Task: estimate the PBE0-D3(BJ)//ωB97X-D3(BJ) result for the gas-phase dissociation GeMe3(OAc) → GeMe3 + OAc (remark: not checked against measurements).
Answer: bond dissociation energy (BDE) at 0 K 4.22 eV

Task: estimate the ωB97M-V//ωB97X-D3(BJ) result for the gas-phase dissociation Zr(OtBu)2 → Zr(OtBu) + OtBu (remark: not checked against measurements; spin-contaminated).
Answer: bond dissociation energy (BDE) at 0 K 5.01 eV

Q: What does ωB97M-V//ωB97X-D3(BJ) give for the splitting of a free CClI$_{3}$ molecule into neutral CClI$_{2}$ and I fragments (remark: not checked against measurements)?
A: The bond dissociation energy (BDE) at 0 K is 1.54 eV.

Task: estimate the r2SCAN-D4//ωB97X-D3(BJ) result for the gas-phase dissociation RhI(CO)2 → Rh(CO)2 + I (remark: not checked against measurements).
Answer: bond dissociation energy (BDE) at 0 K 2.75 eV

Q: What does ωB97M-V//ωB97X-D3(BJ) give for gas-phase FeF$_{2}$(CO)$_{4}$ fragmentation yielding FeF$_{2}$(CO)$_{3}$ and CO (remark: not checked against measurements; a ground state's spin is unsure)?
A: The bond dissociation energy (BDE) at 0 K is -0.16 eV.

Q: What does B2GP-PLYP-D3(BJ)//ωB97X-D3(BJ) give for gas-phase WO$_{2}$(NH$_{2}$)$_{2}$ fragmentation yielding WO$_{2}$(NH$_{2}$) and NH$_{2}$ (remark: not checked against measurements)?
A: The bond dissociation energy (BDE) at 0 K is 4.38 eV.

Q: What does PBE0-D3(BJ)//ωB97X-D3(BJ) give for the gas-phase dissociation B(allyl)Me2 → B(allyl)Me + CH3 (remark: not checked against measurements)?
A: The bond dissociation energy (BDE) at 0 K is 3.41 eV.

Task: estimate the ωB97M-V//ωB97X-D3(BJ) result for the gas-phase atomization of ReS to Re + S (remark: not checked against measurements; a ground state's spin is unsure).
Answer: bond dissociation energy (BDE) at 0 K 3.47 eV

Task: estimate the B2GP-PLYP-D3(BJ)//ωB97X-D3(BJ) result for the gas-phase dissociation TiCpMe → TiCp + CH3 (remark: not checked against measurements; a ground state's spin is unsure).
Answer: bond dissociation energy (BDE) at 0 K 2.95 eV

Q: What does ωB97M-V//ωB97X-D3(BJ) give for the splitting of a free SeI$_{2}$ molecule into neutral SeI and I fragments (remark: not checked against measurements)?
A: The bond dissociation energy (BDE) at 0 K is 1.40 eV.

Q: What does ωB97M-V//ωB97X-D3(BJ) give for the gas-phase dissociation Mo(tBu)F5 → Mo(tBu)F4 + F (remark: not checked against measurements)?
A: The bond dissociation energy (BDE) at 0 K is 3.22 eV.

Q: What does B2GP-PLYP-D3(BJ)//ωB97X-D3(BJ) give for gas-phase MoO$_{2}$Cl(NH$_{2}$) fragmentation yielding MoO$_{2}$Cl and NH$_{2}$ (remark: not checked against measurements)?
A: The bond dissociation energy (BDE) at 0 K is 4.03 eV.

Task: estimate the B2GP-PLYP-D3(BJ)//ωB97X-D3(BJ) result for gas-phase W(CO)$_{5}$(NH$_{3}$) fragmentation yielding W(CO)$_{4}$(NH$_{3}$) and CO (remark: not checked against measurements).
Answer: bond dissociation energy (BDE) at 0 K 1.88 eV

Q: What does CCSD(T)//ωB97X-D3(BJ) give for the gas-phase dissociation Al(O)Me → AlMe + O (remark: not checked against measurements)?
A: The bond dissociation energy (BDE) at 0 K is 5.20 eV.

Task: estimate the PBE0-D3(BJ)//ωB97X-D3(BJ) result for the gas-phase dissociation ScCl2(SMe) → ScCl(SMe) + Cl (remark: not checked against measurements).
Answer: bond dissociation energy (BDE) at 0 K 5.29 eV

Task: estimate the CCSD(T)//ωB97X-D3(BJ) result for the splitting of a free CrO$_{2}$Cl molecule into neutral CrOCl and O fragments (remark: not checked against measurements; some of this molecule's thresholds have a large triples correction; spin-contaminated).
Answer: bond dissociation energy (BDE) at 0 K 4.77 eV